[PET-MAD-S 1.6 (machine-learned potential)] gamma-GaSe (R3m, no. 160) (remark: doubtful: it includes the strain energy of another functional's geometry): formation energy per atom = -0.69 eV/atom; vs measured: GaSe (phase not stated): formation enthalpy = -0.824 eV/atom (298 K)